Computed values

Calculations on the H3PO4-aided reaction of Si(NH2)3-NH2 (SiN cluster model) with liquid water to break the Si-N bond (1 M etchant, 3 more waters treated explicitly, associative channel, distinct from the lowest-lying path found) with PBE0-D3(BJ)/SMD//B3LYP-D4 (remark: this method missed its lab check; ωB97M-V's Si-N barriers are far below those from measured etch rates) yield an activation free energy at 25 °C (largest rise from the reactants or any earlier minimum) of 39.1 kJ mol⁻¹.
With r2SCAN+rVV10, we obtain for a free-standing (011) slab of monoclinic (P21/c) Hf0.5Zr0.5O2 with 8 cation layers (Hf and Zr on alternating planes, each surface covered with 1 H2O per 38 Å² cell) (remark: not checked against measurements) a surface excess stress parallel to the cell edge of length 5.11 Å (positive values indicate tension) of -1.81 N/m, an in-plane surface stress normal to the 5.11 Å lattice vector (positive = tensile) of 1.75 N/m and a magnitude of the shear component of the surface stress along the 5.11 Å axis of 0.10 N/m.
Calculations on the product complex of the gas-phase abstraction WCl6 + CH3 → WCl5 + CH3Cl (doublet) with r2SCAN-D4//ωB97X-D3(BJ) (remark: not checked against measurements; strong spin-orbit coupling is left out) yield a H − H(separated reactants) at 298 K of -116.4 kJ mol⁻¹.
With ωB97M-V//ωB97X-D3(BJ), we obtain for gaseous NiCl(NH2)⁻ (anion of: amidochloronickel) a spin multiplicity of the ground state of 2.
With HSE06 (relaxed in HSE06), we obtain for F_O in amorphous In-Ga-Zn-O (In:Ga:Zn = 2:1:2) (O site, d(Ga–O) = 1.78, 1.91 Å and d(In–O) = 2.15 Å in the defect-free cell) (remark: a learned potential made the glass; not checked against measurements; one site in one model; the glass itself moved as HSE06 relaxed it) a (+1/−1) transition level below the conduction band of -1.14 eV.
With RPBE//rev-vdW-DF2, we obtain for F atom transfer from adsorbed SiHF3 to the Si-terminated CoSi2(111) surface, leaving SiHF2* an energy barrier for the surface reaction from the adsorbed initial state of 1.22 eV and an ETS relative to the gas-phase reactant of 1.30 eV.
With LAK on r2SCAN geometries, we obtain for an O atom (bonded to 3 In and 1 Ga; 3.33 Å from the defect) at an O vacancy (charge +2; the missing O was bonded to 2 In and 2 Zn; nearest metals In at 2.0 Å, Zn at 2.4 Å, In at 2.7 Å, Zn at 2.8 Å and In at 3.4 Å) in amorphous multicomponent oxide with In, Ga and Zn cations in a mole ratio of 4:1:1 (remark: such values missed their lab check; a learned potential made the glass; includes a lasting rearrangement of the glass; the sign means little, as η is near 1) a nuclear quadrupole coupling constant C_Q of ¹⁷O of 2.59 MHz.
Calculations on SiF/NbSi2(10-12) (Si-terminated) with rev-vdW-DF2 yield a net adsorbate charge (Bader partitioning of the electron density) of -0.22 e, an adsorption-induced work function shift Δφ for a surface area of 1.53 nm² per adsorbate of 0.07 eV and a highest unscaled harmonic adsorbate frequency ω_max of 823 cm^-1.
With HSE06, we obtain for Br_S in free-standing monolayer 2H-WS2 (remark: a lower bound, as the guest's own compounds aren't counted; not checked against measurements) an E_f(q = 0), W-rich, μ_Br = μ(solid Br) of 0.90 eV and an E_f(q = 0), S-rich, μ_Br = μ(solid Br) of 2.28 eV.
Calculations on an O atom (bonded to 2 Hf at 1.98 to 2.00 Å with an angle of 103°; 0.0 Å from the defect's centre; 1.6 Å into the amorphous HfO2 from the interface) at an O dangling bond (backed by two Hf) (charge -1; 1.6 Å into the amorphous HfO2 from the interface) in a stack of amorphous HfO2 on single-layer WSe2 with PBEsol ΔSCF on HSE06+D3(BJ) geometries (remark: atoms' shifts narrowly missed their lab check; one small model of the interface) yield an O 1s CLS vs. the same atom with the defect absent of -2.60 eV, an O 1s initial-state shift referenced to the same atom without the defect of -1.81 eV and a screening part of the defect-induced O 1s core-level shift (same atom, with vs. without the defect) of -0.79 eV.
Calculations on Ru(EtCp)(dmpd) adsorbed on Ru(0001) precovered with 7.5 O per nm² (1.59 nm² cell, dmpd: 2,4-dimethylpentadienyl) with optB88-vdW//rev-vdW-DF2 (remark: the same calculation in rev-vdW-DF2 missed its lab check on clean surfaces) yield an energy of adsorption (negative = exothermic) of -1.71 eV and a change in adsorption energy relative to the clean surface (positive = weaker binding) of -0.21 eV.
With r2SCAN, we obtain for the V_N-C_N associate in beta-Si3N4 (charge +2, on the N site with 3 Si at 1.73 Å and the N site with 3 Si at 1.73 to 1.74 Å, atom: N with 3 Si at 1.66 to 1.77 Å, 2.8 Å from the defect) a ground-state Bader charge of N of -2.29 e and a change in N Bader charge relative to the perfect crystal of 0.02 e.
Calculations on O in place of one Al atom 4.7 Å below the Al-terminated θ-CuAl2(001) surface (O relaxes off the site) with RPBE on rescaled rev-vdW-DF2 geometries (remark: the same calculation in rev-vdW-DF2 missed its lab check on pure metals) yield a formation energy of substitutional O on the Al site relative to H2O(g) − H2(g) and Al(s) of -0.11 eV.
Calculations on H atom transfer from adsorbed SiH3OH to the Si-terminated Mo3Si(110) surface, leaving SiH2OH* with harmonic transition-state theory on RPBE//rev-vdW-DF2 (remark: no saddle was found on the path) yield a lg(k_fwd/s⁻¹) at 200 °C of 10.5, a lg(k_fwd/s⁻¹) at 300 °C of 11.0, a lg(k_fwd/s⁻¹) at 400 °C of 11.4, a log10(k_rev/s⁻¹) at 300 °C, per site at unit coverages of 13.1 and a log10 of the reaction probability per incident gas molecule at 300 °C of 0.0.
With rev-vdW-DF2 on r2SCAN+rVV10 geometries, we obtain for a single Sb atom on free-standing 1H-MoS2 monolayer with a double O_S substitution at one S column (remark: not checked against measurements; the saddle is unconfirmed; assumes that the spin changes freely) a penetration barrier through the sheet from the landing site of 5.86 eV.
Calculations on the aqueous cleavage of the Si-N bond of Si(NH2)3-N(SiH3)2 (a cluster model of silicon nitride) by HF with H3PO4 (3 further explicit waters, etchant at 1 mol/L, its parts already together, associative path) with ωB97M-V/C-PCM//B3LYP-D4 (remark: this method missed its lab check; probably overstates the barrier, as another protonated group would leave first; ωB97M-V's Si-N barriers are far below those from measured etch rates) yield a Gibbs free energy barrier at 25 °C (largest rise from the reactants or any preceding minimum, including off-path minima) of 120.2 kJ mol⁻¹ and a decadic logarithm of the Eyring–Polanyi rate per bond in s⁻¹ at 25 °C with the pre-formed etchant complex at 1 mol dm⁻³ of -8.3.
Calculations on C_i in baddeleyite-type HfO2 (charge -1, spin 1/2, about C1 symmetry, nucleus: C with 1 O at 1.43 Å and 3 Hf at 2.17 to 2.51 Å, part of the defect and with the most spin) with DD-PBE0 on HSE06 geometries (remark: this charge is never the stable one) yield an A_iso(¹³C) of 40.5 MHz, a ¹³C anisotropic hyperfine parameter b (A∥ = a + 2b) of 56.1 MHz and an integrated spin magnetization in the atom's Voronoi volume of 0.592 electrons.
With r2SCAN, we obtain for Hf1 Ru1 Si1 in P-62m (at the r2SCAN equilibrium geometry) a ballistic-limit conductance per cross-sectional area, current crossing the (0001) plane of 0.812 ×10¹⁵ S/m², a ballistic-limit conductance per cross-sectional area, current crossing the (10-10) plane of 0.218 ×10¹⁵ S/m², a ballistic-limit conductance per cross-sectional area, current crossing the (11-20) plane of 0.215 ×10¹⁵ S/m² and a ballistic-limit conductance per cross-sectional area, current crossing the (10-11) plane of 0.709 ×10¹⁵ S/m².
Calculations on the reaction HfCp(NMe2)3 → Hf(C5H5)(NMe2)2* + NMe2* (dissociative adsorption) on clean TiN(100) (in-plane supercell area 1.16 nm²) with r2SCAN+rVV10 (remark: crowded by its periodic images; its electronic state is in doubt) yield a d(Hf–N) at the TS (bond cleaved) of 3.48 Å and a lower bound on the TS imaginary frequency of 160 cm^-1.
Calculations on gaseous WHF3⁺ (doublet, cation of: trifluorohydridotungsten) with ωB97X-D3(BJ) yield a lowest integrated spin density on a single F atom (Hirshfeld partitioning) of 0.02 and a maximum Hirshfeld net spin (α − β) at any one fluorine centre of 0.10.
Calculations on interstitial H next to interstitial H in HfSiO4 in I41/amd (in its lowest form at each charge) with r2SCAN (remark: not checked against measurements) yield a minimum principal component of the elastic dipole tensor for q = 0 (positive = expansive) of 1.1 eV, a middle principal value of the elastic dipole tensor Pij at q = 0 (positive = expands the crystal) of 3.4 eV and a largest principal value of the elastic dipole tensor in charge state 0 (positive for lattice expansion) of 9.0 eV.
With r2SCAN, we obtain for an O atom (bonded to 1 In and 2 Ga; 3.16 Å from the defect) at interstitial H (charge +1; as a hydroxyl; nearest metals In at 2.4 Å, In at 2.6 Å, In at 2.7 Å, In at 2.7 Å and Ga at 2.9 Å) in In-Ga-O in the amorphous phase (In:Ga at. ratio 2:1) (remark: not checked against measurements; a learned potential made the glass; without the cell's charged background, about 0.2 eV higher per unit of positive charge; with the core hole its sign may differ) an initial-state chemical shift of the O 1s binding energy from its mean in the defect-free film of -0.65 eV and a ΔEB(O 1s, initial state) with respect to the same site in the defect-free cell of 0.10 eV.
Calculations on Mn_Ti in Al3 Ti1 in I4/mmm with PBEsol on r2SCAN geometries (remark: not checked against measurements) yield a defect formation energy of dissolved Mn, chemical potentials fixed by bulk Mn and bulk Ti of 1.18 eV.
With r2SCAN+rVV10 with PBEsol's Born charges and ε∞, we obtain for r-TiO2 (rutile phase) ((101) film clamped to the lattice of SnO2, space group Pc, the ideal rutile cell's axes, single domain at 0 K and fixed strain) (remark: this method missed its lab check; the cell is polar, so this may be a frozen ferroelectric's response; undoped rutile TiO2 comes out much too soft) a lowest principal static dielectric constant of 45.7, a second-largest eigenvalue of the total (electronic + ionic) dielectric tensor of 54.8 and a largest principal zero-frequency dielectric constant of 183.